Calculated properties

Within GW (G0W0 from PBE), trigonal Cs2PtF6 (P-3m1) is found to have a calculated band gap E_g of 6.45 eV. Within r²SCAN, cubic BaO (Pm-3m) (same cell size and shape as SrO) (remark: doubtful) is found to have a direction-averaged hole mass m_h (harmonic mean) of 0.855 m_0. Within HSE06+D3(BJ), trigonal TiZr3S4Se4 (P3m1) (remark: doubtful: it includes the strain energy of another functional's geometry) is found to have a formation enthalpy of -1.60 eV/atom. monoclinic Li2HgSiSSe3 (Cm) was studied in PBEsol, where its elastic Debye temperature θ_D equals 209.3 K. hexagonal RbBeAs (P63/mmc) (same cell size and shape as RbBeP) was studied in PBEsol, where its Hill shear modulus equals 35.37 GPa, its VRH-averaged elastic modulus E equals 88.18 GPa, its elastic stiffness constant C11 equals 144.6 GPa, its elastic stiffness constant C12 equals 48.87 GPa and its elastic stiffness constant C13 equals 15.26 GPa. Within PET-MAD-S 1.6 (machine-learned potential), tetragonal In5P4Sb (I-4m2) (+1.5% [001] uniaxial strain) is found to have a V/N of 27.5 Å³/atom. monoclinic NiMn2S4 (C2/m) was studied in PET-OMat-S (machine-learned potential) (remark: not the ground state; without LO-TO splitting), where its maximum zone-center phonon frequency (no LO-TO splitting) equals 376 1/cm. La2Ti2O7 (P21) was studied in HSE06, where its calculated smallest valence-to-conduction band gap at the same k-point equals 4.501 eV and its direction-averaged hole mass m_h (harmonic mean) equals 2.042 m_0. Experiment gives La2Ti2O7 (P21) a band gap of 3.8 eV (monoclinic perovskite).